DFT results

r2SCAN gives Au2CsAs [Pnma] a density ρ of 7.61 g/cm³, a ΔE vs. competing phases of -12 meV per atom and an energy of cohesion of 3.06 eV per atom.

r²SCAN+U gives Sr3CrO5 [Pmmn] (remark: the magnetic order is undecided) a total magnetic moment per atom of 0.00 μB/atom.

r2SCAN gives InBa2BS5 [Pmc21] a total magnetic moment per atom of 0.00 μB/atom.

PBEsol predicts that Li5GeN3 [Imm2] has an enthalpy of formation of -0.56 eV per atom.

PBE gives Ga2PtRh [Fm-3m] a total magnetic moment per atom of 0.00 μB/atom.

HSE06 predicts that Dy4Nd2O9 [Cm] (remark: 4f levels left out) has a calculated minimum direct energy gap of 5.42 eV.

r²SCAN+U gives VMgO2 [R-3m] a density ρ of 4.61 g/cm³ and a ΔE vs. competing phases of -1 meV per atom.

HSE06 gives Al2HgSe4 [I-42m] a calculated minimum direct energy gap of 2.29 eV.

HSE06 predicts that BrCl [P2] has a calculated bandgap energy of 1.18 eV.

G0W0@r²SCAN predicts that CrAsO4 [I41md] (start: r²SCAN) has a QP gap E_g from r2SCAN-based G0W0 of 1.49 eV, a minimum direct quasiparticle gap within a single spin channel (G_0W_0, r²SCAN starting point) of 2.03 eV, a CBM spin splitting (G0W0, r²SCAN starting point) of 0.00 eV and an exchange splitting of the valence band maximum from G₀W₀ on top of r²SCAN of 0.00 eV.

r2SCAN gives ScMgIn [P3m1] a total magnetic moment per atom of 0.00 μB/atom.

HSE06 predicts that VBrOF6 [P-1] has a calculated bandgap energy of 4.40 eV.